Simulation summary

Q: What does PBEsol ΔSCF on r2SCAN+rVV10 geometries give for a surface In atom (bonded to 5 O, and to O of the adsorbate; 1.2 Å below the adsorbate-free surface's top heavy atom) beside the adsorbed product of the step O-ZrCl3* + H2O → O-ZrCl2(OH)* + HCl (earlier: ZrCl4 binds at O-H and loses Cl as HCl) on amorphous InGaZnO4 surface with OH at an areal density of 6.9 nm⁻² (coverage 0.86 × 10¹⁴ cm⁻²) (remark: its lab check passed, but had no case like this; one small patch, and a learned potential made the glass; the surface is metastable, as it has a lower form; the product may have lower forms)?
A: The binding energy offset of the indium 3d5/2 photoemission peak from the substrate's own peak is 0.21 eV.